Computed values

DFT (PBEsol) gives orthorhombic BaCdC₄ (space group #69) (wavelength: 450, thickness: 10) a color coordinate b* of 7, a CIELAB chroma C*ab of 7, a fraction of incident solar radiation absorbed by a flat surface of 44 %, a visible light transmittance of a film 10 nm thick of 55 %, a hyperbolic window width ΔE of 0.00 eV and a polarization-dependent reflectance difference (450 nm) of 21 points. r2SCAN meta-GGA predicts that AgBr2 (space group C2/m) (wavelength: 633, thickness: 10) has a color coordinate b* of 13, a CIELAB chroma C*ab of 13, a fraction of incident solar radiation absorbed by a flat surface of 60 %, a visible light transmittance of a film 10 nm thick of 74 %, a hyperbolic window width ΔE of 1.36 eV and a polarization-dependent reflectance difference (633 nm) of 51 points.